DFT results

InAg2Ta (P4mm, No. 99) was studied in DFT-PBEsol, where its resistivity times mean free path, ρλ (mean over directions) equals 14.53 10⁻¹⁶ Ω m², its resistivity times mean free path, ρλ (in the basal plane) equals 12.76 10⁻¹⁶ Ω m², its resistivity times mean free path, ρλ (along c) equals 20.09 10⁻¹⁶ Ω m², its Poisson's ratio (Hill average) equals 0.341, its longitudinal speed of sound in a polycrystal equals 4.051 km/s and its transverse speed of sound in a polycrystal equals 1.989 km/s.
Within DFT-HSE06, ZnCuBa4 (P4/mmm, No. 123) is found to have a formation energy of -0.05 eV per atom.